At the HSE06 level, Nb<sub>4</sub>W<sub>2</sub>AgCu intermetallic (space group R-3m) shows a V/N of 16.7 Å^3/atom.
According to r²SCAN+D3(BJ), ReSSe (space group Cm) has a V/N of 19.1 Å^3/atom.
According to Stillinger-Weber (force field), Hg3S2Te (space group Cc) (P1 order) has a V/N of 27.7 Å^3/atom.
At the MACE-MPA-0 (machine-learned potential) level, Hf5Sb4 (space group I4/m) shows a V/N of 25.2 Å^3/atom.